First-principles data

With BLYP, we obtain for VRb2AgO4 (I-42m, no. 121) (at 2.5 GPa) an average high-frequency dielectric constant of 3.356, a direction-averaged n(0) of 1.832 and a linear birefringence (e-ray index minus o-ray index) of 0.171.
With mBJ, we obtain for Zn4AsPN6 (Cm) a computed bandgap of 3.24 eV.